Calculated properties

AlCaFO4Si [C2/c], Ni_Al defect, 1 in 6 / r2SCAN+rVV10 / net spin moment of the cell: 3 μB / largest spin moment on one atom: 2.084 μB
WAl5 [C2/c], Hf substituting for W, 1 in 6 / r2SCAN / density of states within about 0.4 eV of the Fermi level: 0.223 states/eV per atom
TaZn8 [I4/mmm], (100)-oriented surface, 8.2 Å film / PBEsol / density of states within about 0.2 eV of the Fermi level: 0.461 states/eV per atom
SrFeCoSi2, (100) film, about 12 Å thick, with Eu for the outermost Sr / PBEsol / density of states within about 0.2 eV of the Fermi level: 0.888 states/eV per atom / spin polarisation near the Fermi level: 16.52 % / largest spin moment on one atom: 6.731 μB
β-NOTa [P21/c], (100)-oriented surface, 14.7 Å film / PBEsol / electron affinity: 5.23 eV
Nb2Mo3 [R-3m], (0001) surface, 9.2 Å film / MACE-MPA-0 (machine-learned potential) / surface energy: 3.27 J/m²
AsPd3Se [C2/m], (001)-oriented surface, 12.8 Å film / r2SCAN+rVV10 / surface energy: 0.73 J/m²
CGe3Si3Sn [Amm2], (010)-oriented surface, 16.5 Å film / PBEsol (remark: doubtful: the cells may differ in a second way, such as a distortion that only some of them made, so their differences needn't come from the stated change) / surface energy: 0.49 J/m²